First-principles data

According to r2SCAN+rVV10, Rb5I3BrCl in R3m has a density of 3.49 g/cm³ and a cohesive energy of 2.99 eV/atom. At the r2SCAN level, EuRh3B2 in P6/mmm shows a density of 10.03 g/cm³, an energy above competing phases of -13 meV/atom, a cohesive energy of 5.82 eV/atom and a states at Fermi level of 0.42 per eV per atom. According to r2SCAN, IrIn2 in Fddd has a density of 11.69 g/cm³, a cohesive energy of 4.23 eV/atom and a states at Fermi level of 0.49 per eV per atom. At the r2SCAN level, γ′-Fe4C in Pm-3m shows a density of 7.08 g/cm³, an energy above competing phases of 166 meV/atom, a cohesive energy of 5.09 eV/atom and a states at Fermi level of 0.71 per eV per atom. At the r2SCAN level, TiNbGaC in R-3m shows a density of 6.60 g/cm³, an energy above competing phases of 68 meV/atom, a cohesive energy of 6.08 eV/atom and a states at Fermi level of 0.36 per eV per atom. At the r2SCAN level, KMn4AsS3 in I4mm shows a density of 3.62 g/cm³, an energy above competing phases of 80 meV/atom and a cohesive energy of 3.77 eV/atom. At the r2SCAN+rVV10 level, KMn2Cd2P3 in R3m shows a density of 4.37 g/cm³, an energy above competing phases of 55 meV/atom and a cohesive energy of 3.06 eV/atom. According to r2SCAN, Mg2MnH7 in P42nm (spin-paired calculation) has a density of 2.52 g/cm³ and a cohesive energy of 2.52 eV/atom. At the r2SCAN level, CaPtAl in Pnma shows a density of 7.29 g/cm³, a cohesive energy of 4.82 eV/atom and a states at Fermi level of 0.421 per eV per atom. At the r2SCAN+rVV10 level, NaH2BCO5 in P-1 shows a density of 2.23 g/cm³, an energy above competing phases of 28 meV/atom and a cohesive energy of 5.17 eV/atom. At the r2SCAN level, AuInS2 in P63/mmc shows a density of 6.55 g/cm³, an energy above competing phases of -11 meV/atom and a cohesive energy of 3.47 eV/atom. According to r2SCAN, Y2Mg4Ga2Si in Pm has a density of 3.83 g/cm³, an energy above competing phases of 13 meV/atom, a cohesive energy of 3.29 eV/atom and a states at Fermi level of 0.11 per eV per atom. According to r2SCAN, Co7Se8 in P-3m1 has a density of 7.18 g/cm³, an energy above competing phases of 81 meV/atom, a cohesive energy of 3.79 eV/atom and a states at Fermi level of 0.43 per eV per atom. At the PBE level, YSc3O5 in Cmcm shows a density of 4.70 g/cm³, a cohesive energy of 6.79 eV/atom and a states at Fermi level of 0.39 per eV per atom. At the r2SCAN level, CsBa2InPa2O9 in P4/mmm shows a density of 7.52 g/cm³, an energy above competing phases of 12 meV/atom and a cohesive energy of 6.22 eV/atom. According to r2SCAN, Mg2VN3 in Cmcm has a density of 3.51 g/cm³ and a cohesive energy of 4.87 eV/atom.